formula	system	theory	remark	result
shorted FeCAP made of (001)-oriented Pca21 Hf₀.₅Zr₀.₅O₂ and W(110) electrodes	8 cation planes thick, ordered alloy, bcc W strained to fit the film, abrupt single-domain model, polarization counted from cubic fluorite, with Ti in place of the metal of the electrode's first plane at its top interface, at the top electrode	PBEsol on r²SCAN+rVV10 geometries	the same calculation in r2SCAN+rVV10 missed its lab check; a band edge is near the Fermi level in r2SCAN+rVV10, so carriers may spill into the film; electrons in the film probably pin an interface's barrier; includes any change in the interface's bonding	change in the electron barrier on polarization switching (pointing away from the electrode minus toward it) 0.70 eV
capacitor at V = 0 (film: wurtzite Al₀.₆₇Sc₀.₃₃N (0001), both electrodes: TiN (111) with Ti termination)	8 cation planes thick, ordered alloy with zigzag chains of the rarer cation, rock-salt TiN strained to fit the film, abrupt single-domain model, with Ru in place of the metal of the electrode's first plane at its top interface, at the bottom electrode	RPBE on r²SCAN+rVV10 geometries	the same calculation in r2SCAN+rVV10 missed its lab check; the electrode is strained by up to 5.6%; an electrode reconstructed; includes any change in the interface's bonding	change in the electron barrier on polarization switching (pointing away from the electrode minus toward it) -0.92 eV
short-circuited metal-ferroelectric-metal capacitor with (001)-oriented Pca21 Hf₀.₅Zr₀.₅O₂ and RuAl(110) electrodes	8 cation planes thick, ordered alloy, CsCl-type RuAl strained to fit the film, abrupt single-domain model, polarization counted from cubic fluorite, with 1/2 O removed and 1/2 F added for each outermost cation at its top interface, at the bottom electrode	LDA on r²SCAN+rVV10 geometries	the same calculation in r2SCAN+rVV10 missed its lab check; includes any change in the interface's bonding	change in the electron barrier on polarization switching (pointing away from the electrode minus toward it) -0.02 eV
shorted FeCAP made of (001)-oriented Pca21 ZrO₂ and Mo(110) electrodes	single-domain ferroelectric 10 cation planes thick, misfit taken up by straining bcc Mo, abrupt interfaces, taking P = 0 for cubic fluorite	TASK on r²SCAN+rVV10 geometries	the same calculation in r2SCAN+rVV10 missed its lab check; includes any change in the interface's bonding	change in the electron barrier on polarization switching (pointing away from the electrode minus toward it) 0.02 eV
a shorted capacitor of polar (Pca21) Hf0.5Zr0.5O2 (111) between Pt(111) electrodes	6 cation planes thick, ordered alloy, fcc Pt strained to fit the film, abrupt single-domain model, polarization counted from cubic fluorite, with 1/2 O added and 1/2 H added for each outermost cation at its top interface, at the top electrode	LDA on r²SCAN+rVV10 geometries	the same calculation in r2SCAN+rVV10 missed its lab check; an electrode reconstructed; includes any change in the interface's bonding	change in the electron barrier on polarization switching (pointing away from the electrode minus toward it) 0.13 eV
a shorted capacitor of polar (Pca21) ZrO2 (111) between V(111) electrodes	6 cation planes thick, bcc V strained to fit the film, abrupt single-domain model, polarization counted from cubic fluorite	spin-polarized r²SCAN+rVV10 on geometries relaxed without spin	the same calculation in r2SCAN+rVV10 missed its lab check; an electrode reconstructed; includes any change in the interface's bonding	change in the electron barrier on polarization switching (pointing away from the electrode minus toward it) -0.19 eV
zero-bias junction of FE ZrO₂(001) (Pca2_1) with Ti-terminated TiN(111) on both sides	8 cation planes thick, rock-salt TiN strained to fit the film, abrupt single-domain model, polarization counted from cubic fluorite, with 1/2 O added and 1/2 H added for each outermost cation at its top interface, at the bottom electrode	LDA on r²SCAN+rVV10 geometries	the same calculation in r2SCAN+rVV10 missed its lab check; a band edge is near the Fermi level in r2SCAN+rVV10, so carriers may spill into the film; electrons in the film probably pin an interface's barrier; includes any change in the interface's bonding	change in the electron barrier on polarization switching (pointing away from the electrode minus toward it) 0.48 eV
Pt(111)/wz-Al₀.₆₇Sc₀.₃₃N(0001)/Pt(111) heterostructure under short-circuit conditions	8 cation planes thick, ordered alloy with zigzag chains of the rarer cation, fcc Pt strained to fit the film, abrupt single-domain model, with Nb in place of the metal of the electrode's first plane at its top interface, at the bottom electrode	spin-polarized r²SCAN+rVV10 on geometries relaxed without spin	the same calculation in r2SCAN+rVV10 missed its lab check; an electrode reconstructed; includes any change in the interface's bonding	change in the electron barrier on polarization switching (pointing away from the electrode minus toward it) -0.44 eV
a shorted capacitor of polar (Pca21) Hf0.5Zr0.5O2 (001) between Mo(110) electrodes	8 cation planes thick, ordered alloy, bcc Mo strained to fit the film, abrupt single-domain model, polarization counted from cubic fluorite, with Hf in place of all the outermost cations at its top interface, at the top electrode	PBEsol with a finer k-mesh on r²SCAN+rVV10 geometries	the same calculation in r2SCAN+rVV10 missed its lab check; includes any change in the interface's bonding	change in the electron barrier on polarization switching (pointing away from the electrode minus toward it) 0.00 eV
a shorted capacitor of wurtzite Al0.67Sc0.33N (0001) on W(110) and under Al(111)	8 cation planes thick, ordered alloy with zigzag chains of the rarer cation, bcc W and fcc Al strained to fit the film, abrupt single-domain model, at the bottom electrode	r²SCAN+rVV10	this method missed its lab check; an electrode reconstructed; includes any change in the interface's bonding	change in the electron barrier on polarization switching (pointing away from the electrode minus toward it) -0.58 eV; effective screening length -0.024 Å
Pt(111)/wz-AlN(0001)/Pt(111) heterostructure under short-circuit conditions	8 cation planes thick, fcc Pt strained to fit the film, abrupt single-domain model, with 2/3 N added for each outermost cation at its top interface, at the bottom electrode	TASK on r²SCAN+rVV10 geometries	the same calculation in r2SCAN+rVV10 missed its lab check; an electrode reconstructed; includes any change in the interface's bonding	change in the electron barrier on polarization switching (pointing away from the electrode minus toward it) -0.01 eV
MFM capacitor of tetragonal (P4mm) PbTiO₃ (001) with its VN(001) top and bottom electrodes shorted	16 cation planes thick, ending in TiO2 below and PbO above, rock-salt VN strained to fit the film, abrupt single-domain model, at the top electrode	RPBE on r²SCAN+rVV10 geometries	the same calculation in r2SCAN+rVV10 missed its lab check; the electrode is strained by up to 5.3%; sensitive to spin; carriers spilled into the film in r2SCAN+rVV10, so barriers and fields reflect a pinned band edge, not the interface; electrons in the film probably pin an interface's barrier; sensitive to the k-mesh; includes any change in the interface's bonding	change in the electron barrier on polarization switching (pointing away from the electrode minus toward it) -0.05 eV
short-circuited MoN/wz-Al₀.₈₆Sc₀.₁₄N/MoN heterostructure (N-terminated electrodes, all layers (0001)-oriented)	8 cation layers, cation-ordered alloy with the minority species in zigzag chains, NiAs-structured MoN strained into lattice match with the film, sharp-interface monodomain model	LDA on r²SCAN+rVV10 geometries	the same calculation in r2SCAN+rVV10 missed its lab check; an electrode reconstructed; sensitive to spin; includes any change in the interface's bonding	change in the electron barrier on polarization switching (pointing away from the electrode minus toward it) -0.66 eV
a shorted capacitor of polar (Pca21) Hf0.5Zr0.5O2 (001) between Si-ended CoSi2(001) electrodes	8 cation planes thick, ordered alloy, fluorite-type CoSi2 strained to fit the film, abrupt single-domain model, polarization counted from cubic fluorite, with 1 O removed for each outermost cation at its top interface, at the bottom electrode	TASK on r²SCAN+rVV10 geometries	the same calculation in r2SCAN+rVV10 missed its lab check; the electrode is strained by up to 5.1%; electrons in the film probably pin an interface's barrier; includes any change in the interface's bonding	change in the electron barrier on polarization switching (pointing away from the electrode minus toward it) -0.37 eV
zero-bias junction of FE Hf₀.₅Zr₀.₅O₂(001) (Pca2_1) with Ti-terminated TiN(111) on both sides	8 cation planes thick, ordered alloy, rock-salt TiN strained to fit the film, abrupt single-domain model, polarization counted from cubic fluorite, with 1/2 N added for each outermost cation at its top interface, at the bottom electrode	RPBE on r²SCAN+rVV10 geometries	the same calculation in r2SCAN+rVV10 missed its lab check; a band edge is near the Fermi level in r2SCAN+rVV10, so carriers may spill into the film; electrons in the film probably pin an interface's barrier; includes any change in the interface's bonding	change in the electron barrier on polarization switching (pointing away from the electrode minus toward it) 0.44 eV
a shorted capacitor of wurtzite Zn0.67Mg0.33O (0001) between N-ended ZrN(111) electrodes	8 cation planes thick, ordered alloy with zigzag chains of the rarer cation, rock-salt ZrN strained to fit the film, abrupt single-domain model	LDA on r²SCAN+rVV10 geometries	the same calculation in r2SCAN+rVV10 missed its lab check; an electrode reconstructed; a band edge is near the Fermi level in r2SCAN+rVV10, so carriers may spill into the film; includes any change in the interface's bonding	change in the electron barrier on polarization switching (pointing away from the electrode minus toward it) 0.57 eV
capacitor at V = 0 (film: wurtzite AlN (0001), both electrodes: TiN (111) with Ti termination)	8 cation planes thick, rock-salt TiN strained to fit the film, abrupt single-domain model, with 1/3 N added for each outermost cation at its top interface, at the top electrode	r²SCAN+rVV10	this method missed its lab check; includes any change in the interface's bonding	change in the electron barrier on polarization switching (pointing away from the electrode minus toward it) -0.04 eV; effective screening length -0.001 Å